Compound, Symmetry, System, Functional, Remark, Shortest Al-As bond length at the Al core [Å], "max. Al-As bond length, Al core [Å]", Shortest Al-Al bond length at the Al core [Å], Length of the most extended aluminum–aluminum bond at the aluminum core [Å]
aluminium arsenide (AlAs), "F-43m, No. 216", "Frank partial bounding an intrinsic stacking fault, partial with b = 1/3⟨111⟩ bounding a (111) stacking fault, ξ ∥ ⟨110⟩, lowest-energy core of those found, dipole supercell with cores 17 Å apart", DFT (r2SCAN), not checked against measurements, 2.40, 2.58, 2.57, 2.60